| formula | symmetry | case | functional | remark | result |
|---|---|---|---|---|---|
| Ru(0001) with a quarter monolayer of atomic oxygen adsorbed at hcp hollows in a (2×2) arrangement | - | surface Ru atom (bonded to H and 9 Ru, and to Si of the adsorbate; 1.2 Å below the adsorbate-free surface's top heavy atom) beside intact adsorbed SiH2(NEt2)2, coverage 0.57 per nm² | PBEsol ΔSCF on r2SCAN+rVV10 geometries | its lab check passed, but had no case like this; partly dissociated, with a bond stretched by over 18%; at best metastable, as a reacted form is lower; a bond of the surface opens | Ru 3d5/2 binding energy (referenced to the Fermi level, calibrated to one measured line) 279.78 eV; ruthenium 3d5/2 core-electron binding energy shift (ΔCEBE) from the same level in the substrate -0.22 eV |
| three-step thermal ALD cycle (Ni(iPr-amd)2 / AlI3 / H2) depositing Ni2Al3 on Al-terminated Ni2Al3(10-11) | - | doses: 10 Pa for 2 s then 100 Pa for 10 s then 100 Pa for 10 s, with 5 s purges, iPr-amd: N,N'-diisopropylacetamidinate | a mean-field microkinetic model on rev-vdW-DF2 (worse than guessing on published processes) | this model missed its lab check; the precursor already loosens a ligand as it lands; the model has no sink for the precursor's carbon, so any that stays limits growth; saturation is unsure, as dense layers rebuild the surface; no growth of Ni2Al3, with solid AlN favoured; that may be false, as this functional puts deposition too far uphill | net Al gain per ALD cycle at a substrate temperature of 100 °C 0.00 atoms/nm²; net Ni gain per ALD cycle at a substrate temperature of 100 °C 0.00 atoms/nm²; net Al gain per ALD cycle at a substrate temperature of 200 °C 0.00 atoms/nm²; net Ni gain per ALD cycle at a substrate temperature of 200 °C 0.0062 atoms/nm²; net Al gain per ALD cycle at a substrate temperature of 300 °C 0.00 atoms/nm²; net Ni gain per ALD cycle at a substrate temperature of 300 °C 0.00 atoms/nm² |
| Be+Sn co-substituted AlN in the zinc blende structure (cation site fractions: Be 12.5%, Sn 12.5%) | - | stress-free, one quasi-random Al36Be6Sn6N48 cell | r2SCAN+rVV10 | - | V/N_cation 21.17 Å^3 |
| H3PO4-promoted aqueous-phase hydrolysis of the Ge-Si linkage in the Ge(OH)3-SiH3 cluster representing SiGe | - | 3 further explicit waters, etchant at 1 mol/L, direct path with no adduct | LC-ωPBE-D3(BJ)/SMD//B3LYP-D4 | this method missed its lab check; ωB97M-V's barriers for Ge and SiGe are far above those from measured etch rates | Gibbs free energy barrier at 25 °C (largest rise from the reactants or any preceding minimum) 189.8 kJ mol⁻¹; log10 of the Eyring rate constant per bond (s⁻¹) at 25 °C and 1 M etchant -20.5 |
| monoclinic HfO2 (P21/c) alloyed with Sn at 6.25% of the metal sites | - | clamped to the polar phase's (001) plane at +2% biaxial strain, in its own lowest orientation, one quasi-random Hf30Sn2O64 cell | HSE06 on r2SCAN+rVV10 geometries | not checked against measurements | highest occupied level relative to that of the polar Pca2_1 film, aligned at the anions 0.09 eV; E_CBM − E_CBM(polar Pca21 film), aligned at the anions -0.09 eV |
| VN | P-6m2 | dissolved Cr, rich limits set by the pure elements or spontaneous vacancies, ignoring other compounds | optB86b-vdW on r2SCAN geometries | the same calculation in r2SCAN missed its lab check | equilibrium activation energy for diffusion by the V vacancy mechanism, relative to its most stable site (V-rich limit) 7.43 eV; equilibrium activation energy for diffusion by the V vacancy mechanism, relative to its most stable site (N-rich limit) 4.70 eV |
| Ge–N bond scission by HCl(aq) in the GeF3-NH2 cluster model of an oxidized Ge nitride surface | - | 3 further explicit waters, etchant at 1 mol/L, its parts already together, associative path | DLPNO-CCSD(T)/CBS//B3LYP-D4 plus ωB97M-V/SMD solvation | this method missed its lab check; the change with temperature is unreliable | log10 of the pseudo-first-order Eyring rate constant per bond in s⁻¹ at 80 °C and 1 mol/L preassociated etchant -0.1 |
| Si-rich a-SiN:H with 13 at.% H (Si52N56H16 model) | - | reaction Si-Si + H2 → Si-H + H-Si of one molecule with one Si-Si bond, at one 2.6 Å bond picked for a low transition state, with the attacked Si bonded to 2 N and 2 Si, and the leaving Si to 1 N and 3 Si at angles of 109°, 112° and 126° to the bond, in the product | r2SCAN+rVV10 | the glass is a bond-switching model | Bader charge on the attacked Si atom 2.26 e; net atomic charge of the leaving Si from Bader analysis 1.66 e; Bader charge of the molecule-derived attacking H -0.66 e; net Bader charge on the transferring H -0.67 e |